{"formula": "Ag5Pd5Sn2", "sg": "Pmm2", "case": "Pmm2 order with 58% unlike pairs", "xc": "MACE-MPA-0 (machine-learned potential)", "volume [Å^3/atom]": 17.4}
{"formula": "MgHg₃S₄ (magnesium mercury sulfide)", "sg": "R3m", "case": "using the MgCd₃S₄ cell parameters", "xc": "HSE06", "calculated bandgap energy [eV]": 1.00}
{"formula": "YCuNiGe₂ (yttrium copper nickel germanide)", "sg": "I4̄m2", "xc": "PBEsol", "formation energy from the elements [eV atom⁻¹]": -0.66}
{"formula": "wurtzite-stannite CdCu₂SiSe₄", "xc": "LDA", "remark": "doubtful: it includes the strain energy of another functional's geometry", "formation energy from the elements [eV atom⁻¹]": -0.34}
{"formula": "Pt₃CuGe₆ (platinum copper germanide)", "sg": "R3̄m", "xc": "PET-OMat-S (machine-learned potential)", "volume [Å^3/atom]": 18.1}
{"formula": "RePt₃S₈ (rhenium platinum sulfide)", "sg": "C2/m", "xc": "MACE-MPA-0 (machine-learned potential)", "remark": "doubtful: it includes the strain energy of another functional's geometry", "formation energy from the elements [eV atom⁻¹]": -0.26}
{"formula": "CaScAu intermetallic", "sg": "P6̄2m", "xc": "PBEsol", "formation energy from the elements [eV atom⁻¹]": -0.37}
{"formula": "BaCa₂Cu₂Ga₂ intermetallic", "sg": "R3̄m", "xc": "PBEsol", "formation energy from the elements [eV atom⁻¹]": -0.25}
{"formula": "Zr₂WRu₃Si₃ (zirconium tungsten ruthenium silicide)", "sg": "Amm2", "case": "+3% isotropic strain within the (001) plane", "xc": "LDA", "average DOS within approximately ±0.2 eV of the Fermi level [states/eV per atom]": 0.632}
{"formula": "SnHgCuAgTe₄", "sg": "I4̄", "case": "+3% [100] uniaxial strain", "xc": "BEEF-vdW", "volume [Å^3/atom]": 34.3}
{"formula": "KAgCl3", "sg": "R-3c", "case": "+0.8% biaxial strain in the (0001) plane", "xc": "HSE06", "calculated bandgap energy [eV]": 0.00}
{"formula": "Ta₂N (tantalum nitride)", "sg": "P3̄1m", "case": "(0001) plane strained biaxially by +1.5%, remaining dimensions unchanged", "xc": "v2-sregTM", "average DOS within approximately ±0.2 eV of the Fermi level [states/eV per atom]": 0.352}
{"formula": "InYCO", "sg": "P6₃mc", "xc": "SevenNet-l3i5 (machine-learned potential)", "volume [Å^3/atom]": 15.9}
{"formula": "MnRh₂In intermetallic", "sg": "P4/mmm", "case": "-2% isotropic strain within the (001) plane", "xc": "r2SCAN", "volume [Å^3/atom]": 15.0}
{"formula": "güggenite (Cu₂MgO₃)", "case": "sheared by +6.75% between the [001] and [010] axes", "xc": "PET-MAD-S 1.6 (machine-learned potential)", "strain energy E_s [meV per atom]": 5.500, "shear stress σ_s [GPa]": 2.617}
{"formula": "Al₂LiIO₆", "sg": "R3", "xc": "r2SCAN", "volume [Å^3/atom]": 10.0}